DFT results

InGaAs2 [No. 25] | r2SCAN | calculated bandgap energy: 0.00 eV; vs lab value: Ga0.5In0.5As (alloy, F-43m): band gap = 0.72 eV (polycrystal, 300 K, direct, n = 5e16 to 2.5e18 cm-3, photoconductivity)